Calculated properties

According to AM05, Au3Cu2Ag [C2/m, #12] (remark: doubtful: it includes the strain energy of another functional's geometry) has an energy of mixing from AuCu and AuAg in the P4/mmm structure of 30.25 meV/atom.